DFT results

monoclinic hafnium dioxide, complex of a silicon dopant on a hafnium site and a magnesium dopant on a hafnium site; hybrid DFT (HSE06); metastable transition level above valence band (-1/-2): 1.33 eV; metastable transition level below conduction band (-1/-2): 4.36 eV